Calculated properties

formula; method; shortest bond from adsorbate C to surface Ru [Å]; longest C-C bond length within the adsorbate [Å]
adsorbed CH₂C(C)C(C)CHCHCC on Ru(0001); rev-vdW-DF2; 1.93; 1.50